We ran BLYP on Y3In3Bi2O14 in C2, no. 5 and found that its calculated bandgap is 1.21 eV.
When BaCaAg2Sn2 in Imm2, no. 44 (-2.25% biaxial strain in the (100) plane) is calculated with mBEEF, the calculated bandgap is 0.00 eV.
When Ba2IrNiO6 in Fm-3m, no. 225 is calculated with DFT-HSE06, the calculated bandgap is 1.72 eV.
When cubic Mn2FeGa (-2% biaxial strain in the (001) plane) is calculated with HSE12, the calculated bandgap is 0.00 eV.
We ran DFT-HSE06 on Cs3LiMoWO8 in P3m1 and found that its calculated bandgap is 5.95 eV.
When ZrSe2Br2 in C2/m (-3.6% biaxial strain in the (001) plane, other dimensions held) is calculated with DD-RSH-CAM+SOC, the calculated bandgap is 2.37 eV.
We ran DFT (LDA) on WNi3In2 in P4/mmm, no. 123 and found that its calculated bandgap is 0.00 eV.
When Si2CGe in Pmm2 (-1.5% uniaxial strain along [010]) is calculated with DFT-PBEsol, the calculated bandgap is 0.00 eV.
We ran PBE0 on double perovskite strontium aluminum niobate and found that its calculated bandgap is 5.24 eV.
As measured, unstrained ZnSnSb2 (chalcopyrite, I-42d) has a band gap of 0.4 eV. When zinc tin antimonide (ZnSnSb2) in I-42d, no. 122 (+1.5% biaxial strain in the (110) plane) is calculated with PBEsol+D3, the calculated bandgap is 0.00 eV.
When CaLaPd2As2 in P-3m1, no. 164 is calculated with optB88-vdW, the calculated bandgap is 0.00 eV.
We ran PBE0+SOC on Cs2CaH2F2 in I4/mmm, no. 139 and found that its calculated bandgap is 5.27 eV.
When BaKAuF6 in C2 is calculated with DFT-r2SCAN, the calculated bandgap is 1.99 eV.
When HgGeS in P3m1 is calculated with DFT-HSE06, the calculated bandgap is 0.00 eV.
When LaNiO2 in P4/mmm, no. 123 (-1.6% biaxial strain in the (001) plane) is calculated with DFT-HSE06, the calculated bandgap is 0.00 eV.
When TaAu2 in P6/mmm, no. 191 is calculated with DFT-PBEsol, the calculated bandgap is 0.00 eV.